Calculations on NaLi3Sn2O6 (space group P1) with r2SCAN meta-GGA (remark: doubtful: the cell and its end members may not have kept one structure) yield a ΔH_mix relative to Na2SnO3 (C2/c) and Li2SnO3 (C2/c) of 19.11 meV per atom.
Calculations on NaLiSnO3 (space group C2) with SevenNet-0 (machine-learned potential) (remark: doubtful: the cell and its end members may not have kept one structure) yield a ΔH_mix relative to Na2SnO3 (C2/c) and Li2SnO3 (C2/c) of 36.42 meV per atom.